Mg3CoSi2O8 (space group Pmc2_1) was studied in DFT (PBEsol), where its net moment equals 0.2 μB per atom.

Within PBE+U, Ni2Sn3O8 (space group C2) is found to have a net moment of 0.0 μB per atom.

VCr3N4 (space group Pmmm) was studied in PBE+rVV10L (remark: not the ground state; doubtful), where its net moment equals 0.8 μB per atom.

MnCoBi (space group Pnma) was studied in r2SCAN+rVV10, where its net moment equals 1.7 μB per atom.

Within vdW-DF-C09, CuMnV2S7 (space group C2) is found to have a net moment of 0.3 μB per atom.

Within DFT-LDA, TiVO4 (space group I-4m2) is found to have a net moment of 0.1 μB per atom.

Within DFT (PBEsol), CrNbO4 (space group Cmmm) is found to have a net moment of 0.5 μB per atom.

Co2Ag (space group I4/mmm) was studied in DFT (PBEsol), where its net moment equals 1.1 μB per atom.

Cs2MnHgF6 (space group I4/mmm) was studied in PBE+U, where its net moment equals 0.0 μB per atom.

Rb3Cr2O2F7 (space group C2/c) was studied in PBE+U, where its net moment equals 0.3 μB per atom.

Fe3SO6 (space group R3) (at a pressure of 15 GPa) was studied in HSEsol, where its net moment equals 0.4 μB per atom.

Within DFT-LDA, Na3FeO4 (space group Pmn21) (+0.8% biaxial strain in the (001) plane) is found to have a net moment of 0.4 μB per atom.